DFT results

Compound; Symmetry; System; Functional; Result
CsAlI4; I-4; -; r2SCAN+rVV10; cell volume per atom 43 Å³/atom
LiMnGe₂O₆; C2/c, #15; element: Li; r2SCAN+U; "average lithium binding energy Eb 4.22 eV/atom; average potential vs. Li metal for complete Li removal 4.22 V; ΔV/V0 on Li insertion (V0 = volume of the Li-free host) -0.2 %; energy above competing phases after complete Li removal 122 meV atom⁻¹; V_avg for complete Li removal 4.22 V"
Ti3Cu; Pm-3m; -; r2SCAN meta-GGA; formation enthalpy 0.0 eV/atom
YXeBr₃; I4₁32, #214; -; r2SCAN+rVV10; "mass per unit volume 3.97 g/cm³; cohesive energy (E_coh) 3.49 eV/atom"
ErMoB₃; P2₁/m, #11; spin polarisation off; DFT (PBE); "mass per unit volume 8.63 g/cm³; electronic DOS g(EF) 0.23 per eV per atom"
MnGaSb₂O₆; P1̄, #2; -; r2SCAN+rVV10; ferromagnetic stabilization energy relative to the lowest competing magnetic order -37 meV per magnetic atom
Co₃Pt; Pmmn, #59; -; r2SCAN meta-GGA; cell volume per atom 12 Å³/atom
K2ReBr2Cl4; I4/mmm; -; r2SCAN meta-GGA; r2SCAN saturation magnetization μ_0M_s 0.00 T